crystal; space group; theory; calculated bandgap energy [eV]
ZrAlGe; I4/mmm; r2SCAN; 0.00
scheelite-type Mo2BiNaO8; I-4, no. 82; r2SCAN+rVV10; 2.80